Computed values

compound; symmetry; system; method; result
Mg14NiMnO16; P4/mmm; calculated at 600 K; r2SCAN+U; "κ_lat 13 W m⁻¹ K⁻¹; κ_L (isotopically pure) 13 W m⁻¹ K⁻¹; lattice thermal conductivity at a grain size of 100 nm 7.8 W m⁻¹ K⁻¹; phonon thermal diffusivity 3.2 mm²/s; volumetric specific heat at constant volume 4.08 MJ/(m³ K); mode-heat-capacity-weighted average anharmonic linewidth as a percentage of frequency 2.3"
Pb2CdI6; P-31m; calculated at 300 K; r2SCAN+rVV10; "κ_ph ∥ a 0.79 W m⁻¹ K⁻¹; b-direction phonon thermal conductivity k_ph 0.79 W m⁻¹ K⁻¹; c-axis lattice thermal conductivity 0.34 W m⁻¹ K⁻¹"
V2O3F; Cmcm; calculated at 600 K; r2SCAN+U; "κ_ph ∥ a 9.4 W m⁻¹ K⁻¹; b-direction phonon thermal conductivity k_ph 7.0 W m⁻¹ K⁻¹; c-axis lattice thermal conductivity 12 W m⁻¹ K⁻¹"
Cr(SO4)F; P-1; at 300 K; r2SCAN+U; "κ_ph ∥ a 5.9 W m⁻¹ K⁻¹; b-direction phonon thermal conductivity k_ph 4.5 W m⁻¹ K⁻¹; c-axis lattice thermal conductivity 5.3 W m⁻¹ K⁻¹"
wurtzite GaSb; P6_3mc; calculated at 600 K; r2SCAN+rVV10; "κ_lat 12 W m⁻¹ K⁻¹; κ_L (isotopically pure) 12 W m⁻¹ K⁻¹; lattice thermal conductivity at a grain size of 100 nm 5.8 W m⁻¹ K⁻¹; phonon thermal diffusivity 8.4 mm²/s; volumetric specific heat at constant volume 1.44 MJ/(m³ K); mode-heat-capacity-weighted average anharmonic linewidth as a percentage of frequency 1.3"
Ba3CaRu2O9; P-3m1; calculated at 600 K; r²SCAN; "κ_lat 2.2 W m⁻¹ K⁻¹; κ_L (isotopically pure) 2.2 W m⁻¹ K⁻¹; lattice thermal conductivity at a grain size of 100 nm 1.9 W m⁻¹ K⁻¹; phonon thermal diffusivity 0.78 mm²/s; volumetric specific heat at constant volume 2.79 MJ/(m³ K); mode-heat-capacity-weighted average anharmonic linewidth as a percentage of frequency 4.5"
Hg2Ge2AsP3; C2; at 600 K; r²SCAN; "κ_ph ∥ a 0.90 W m⁻¹ K⁻¹; b-direction phonon thermal conductivity k_ph 0.78 W m⁻¹ K⁻¹; c-axis lattice thermal conductivity 0.91 W m⁻¹ K⁻¹"
orthorhombic HoCrO3; -; calculated at 300 K; r2SCAN+U; "κ_ph ∥ a 9.9 W m⁻¹ K⁻¹; b-direction phonon thermal conductivity k_ph 8.8 W m⁻¹ K⁻¹; c-axis lattice thermal conductivity 9.1 W m⁻¹ K⁻¹"